| compound | symmetry | system | method | remark | result |
|---|---|---|---|---|---|
| Pt$_3$TiTe$_8$ | P$\bar{3}$m1, #164 | Pt-site Rh (site 1 of 2), 1 in 12 | r2SCAN | - | N(E) within ~0.4 eV of E$_F$ 0.464 states/eV per atom |
| AuCu5 | Cmmm | (010) surface, 11.0 Å film | HSE06 | - | vacuum work function 4.38 eV |
| Nb$_5$S$_2$ | P$\bar{1}$, #2 | neutral antisite S on the Nb sublattice (13-fold site), 28-atom cell, Nb-rich | r2SCAN | - | ΔE$_f$ 2.25 eV |
| Hf$_3$Se$_2$ | I4/mmm, #139 | sheet, 1 layer | optB88-vdW | doubtful | vacuum work function 4.23 eV |